Computed values

According to DFT-LDA, O-deficient, Be-doped monoclinic Hf$_{0.5}$Zr$_{0.5}$O$_2$ (P21/c), 3.12% of cation sites holding Be and 1.56% of O sites empty for charge neutrality (Zr$_{16}$Hf$_{15}$BeO$_{63}$ SQS supercell, one configuration, matched to the polar phase's (001) plane at 0% biaxial strain, own lowest-energy orientation) (remark: not checked against measurements) has a mean static dielectric constant at fixed strain of 18.2, a strain-clamped static relative permittivity normal to the film, longest cell axis out of plane and unique twofold axis in plane of 15.2, a direction-averaged optical permittivity of 5.09, a smallest principal component of the clamped static dielectric tensor of 15.0, an intermediate principal static dielectric constant (strain-clamped) of 19.5 and a largest principal static dielectric constant at fixed strain of 20.0.
According to DFT-LDA, Dy-doped anatase TiO$_2$ with 2 Dy substituting for Ti and 1 oxygen vacancy per 16 formula units (lowest arrangement found, stress-free, space group Pm, the ideal anatase cell's axes a ≤ b, single domain at 0 K and fixed strain) (remark: the same calculation in r2SCAN+rVV10 missed its lab check; the anatase cell is probably only metastable; a very soft mode makes the permittivity uncertain along one axis; functionals disagree on whether it's polar; the cell is polar, so this may be a frozen ferroelectric's response) has an orientationally averaged static dielectric constant of 65.8, a static k-value in the a direction of 131, a static κ along the b axis of 42.7 and a static relative permittivity along the c axis of 23.2.
According to DFT (PBEsol), SrTiO$_3$ perovskite with 2 Y on Sr sites and 1 strontium vacancy per 8 f.u. (lowest arrangement found, stress-free, space group Pmm2, pseudocubic axes a ≤ b ≤ c, single domain at 0 K and fixed strain) (remark: the same calculation in r2SCAN+rVV10 missed its lab check; the cell is polar, so this may be a frozen ferroelectric's response; omits the quantum motion that keeps real SrTiO3 non-polar) has an orientationally averaged static dielectric constant of 60.5, a static k-value in the a direction of 76.4, a static κ along the b axis of 81.6 and a static relative permittivity along the c axis of 23.4.
At the DFT (PBEsol) level, O-deficient, La-doped monoclinic HfO$_2$ (P21/c), 6.25% of cation sites holding La and 1.56% of O sites empty for charge neutrality (Hf$_{30}$La$_2$O$_{63}$ SQS supercell, one configuration, matched to the polar phase's (001) plane at -3% biaxial strain, own lowest-energy orientation) (remark: not checked against measurements) shows a mean static dielectric constant at fixed strain of 18.0, a strain-clamped static relative permittivity normal to the film, longest cell axis out of plane and unique twofold axis in plane of 16.0, a direction-averaged optical permittivity of 5.02, a smallest principal component of the clamped static dielectric tensor of 15.6, an intermediate principal static dielectric constant (strain-clamped) of 18.7 and a largest principal static dielectric constant at fixed strain of 19.7.
At the r2SCAN+rVV10 level, baddeleyite-type (P21/c) Hf$_{0.25}$Zr$_{0.75}$O$_2$ with 4.69% of O sites left empty and no charge compensation of the vacancies (cell and ions relaxed to zero stress, single Zr$_{24}$Hf$_8$O$_{61}$ SQS cell) (remark: not checked against measurements) shows a mean static dielectric constant at fixed strain of 19.5, a direction-averaged optical permittivity of 5.62, a smallest principal component of the clamped static dielectric tensor of 15.6, an intermediate principal static dielectric constant (strain-clamped) of 20.6 and a largest principal static dielectric constant at fixed strain of 22.3.
According to DFT-LDA, the tetragonal (P42/nmc) phase of ZrO$_2$ with cation-site Y on 6.25% of cation sites and anion-site F on 3.12% of anion sites (cell and ions relaxed to zero stress, single Zr$_{30}$Y$_2$O$_{62}$F$_2$ SQS cell) (remark: the same calculation in r2SCAN+rVV10 missed its lab check) has a mean static dielectric constant at fixed strain of 39.4, a smallest principal component of the clamped static dielectric tensor of 20.9, an intermediate principal static dielectric constant (strain-clamped) of 47.8 and a largest principal static dielectric constant at fixed strain of 49.5.
At the DFT (PBEsol) level, t-Hf$_{0.5}$Zr$_{0.5}$O$_2$ (space group P42/nmc) co-doped with 6.25% Ga and 6.25% Sc on cation sites plus 3.12% compensating V_O per O site (cell and ions relaxed to zero stress, single Hf$_{14}$Zr$_{14}$Ga$_2$Sc$_2$O$_{62}$ SQS cell) (remark: the same calculation in r2SCAN+rVV10 missed its lab check) shows a mean static dielectric constant at fixed strain of 32.4, a smallest principal component of the clamped static dielectric tensor of 27.9, an intermediate principal static dielectric constant (strain-clamped) of 32.9 and a largest principal static dielectric constant at fixed strain of 36.5.
At the DFT (PBEsol) level, Hf$_{0.5}$Zr$_{0.5}$O$_2$ in the tetragonal P42/nmc structure with Ba replacing 6.25% of the cations, charge-balanced by vacancies on 3.12% of the O sites (Hf$_{15}$Zr$_{15}$Ba$_2$O$_{62}$ SQS supercell, one configuration, matched to the polar phase's (001) plane at +2% biaxial strain, own lowest-energy orientation) (remark: the same calculation in r2SCAN+rVV10 missed its lab check; the tetragonal cell is distorted, and is tetragonal only on average) shows a mean static dielectric constant at fixed strain of 31.6, a static κ normal to the film at fixed strain, in-plane fourfold axis of 36.7, a smallest principal component of the clamped static dielectric tensor of 24.7, an intermediate principal static dielectric constant (strain-clamped) of 32.0 and a largest principal static dielectric constant at fixed strain of 38.0.